First-principles data

## LaIrZn (P-6m2), (11-20) surface, 4.3 Å film
HSEsol results
remark: doubtful
near-Fermi-level density of states (DOS, window half-width ≈ 0.2 eV): 0.279 states/eV per atom

## (10-11) TiAg<sub>2</sub> surface (P6/mmm), 6.7 Å film
rev-vdW-DF2 results
near-Fermi-level density of states (DOS, window half-width ≈ 0.2 eV): 0.961 states/eV per atom

## Sc4AsSe4 (I4/m), (110) surface, 18.0 Å film
GAM results
near-Fermi-level density of states (DOS, window half-width ≈ 0.2 eV): 0.412 states/eV per atom

## (110) AgCu<sub>7</sub> surface (P4/mmm), 9.2 Å film
HSE03 results
near-Fermi-level density of states (DOS, window half-width ≈ 0.2 eV): 0.228 states/eV per atom

## (11-20) Ti<sub>2</sub>PdN surface (R-3m), 5.9 Å film
DFT-r2SCAN results
near-Fermi-level density of states (DOS, window half-width ≈ 0.2 eV): 0.762 states/eV per atom

## (10-10) Y<sub>3</sub>PtPd<sub>2</sub>Sn<sub>3</sub> surface (P-62m), 6.4 Å film
HSEsol results
near-Fermi-level density of states (DOS, window half-width ≈ 0.2 eV): 0.547 states/eV per atom

## Rh<sub>2</sub>CoSe<sub>6</sub>, (100) surface slab, about 9 Å thick (on the ordered crystal's own axes)
rMS-RPBEl results
remark: doubtful: the average over energy may be far from the value at the Fermi level itself, and can even change the other way
near-Fermi-level density of states (DOS, window half-width ≈ 0.2 eV): 0.623 states/eV per atom

## Ba<sub>2</sub>Pd<sub>6</sub>SiAs (R-3m)
DFT-HSE06 results
near-Fermi-level density of states (DOS, window half-width ≈ 0.2 eV): 0.341 states/eV per atom

## Nb4InB2P (P-6m2), (11-20) surface, 8.2 Å film
SG4 results
near-Fermi-level density of states (DOS, window half-width ≈ 0.2 eV): 0.504 states/eV per atom

## LaRhPdSbAs, (100) surface slab, about 9 Å thick (on the ordered crystal's own axes), with Cu for the outermost Rh
HSE03 results
near-Fermi-level density of states (DOS, window half-width ≈ 0.2 eV): 0.329 states/eV per atom

## (010) Ta<sub>3</sub>W<sub>2</sub>Mo<sub>2</sub> surface (P-1), 11.9 Å film
DFT-r2SCAN results
near-Fermi-level density of states (DOS, window half-width ≈ 0.2 eV): 0.763 states/eV per atom

## TiNbAu (P4/nmm)
DFT-r2SCAN results
near-Fermi-level density of states (DOS, window half-width ≈ 0.2 eV): 0.876 states/eV per atom